rev-vdW-DF2 predicts that the band of the scissor of SiH2 bonded to Ge and Si (one mode per cell) at the reacting site before the step SiH2* → SiH* + H* (bridging neighbouring atoms of two dimers in one row (Si and Ge)) on otherwise clean Si(001)-2×1 (2.4 nm² cell) has a harmonic frequency of 875 cm⁻¹.
r²SCAN+rVV10 gives the band of the Si-O stretch of OH bonded to Si (mixed with the motion of the slab's own bonds; the higher in wavenumber of 2 such; one mode per cell) at the reacting site after the step O-H* + Hf(MeCp)2Me(OMe) → O-Hf(MeCp)2(OMe)* + CH4 on (101) surface of α-cristobalite SiO2 with 4.9 Q³ silanols/nm² (in-plane cell area of 1.6 nm²) (remark: such values missed their lab check in r2SCAN+rVV10; the product may have lower forms) a harmonic frequency of 998 cm⁻¹ and a harmonic freq. (deuterated, H → D) of 967 cm⁻¹.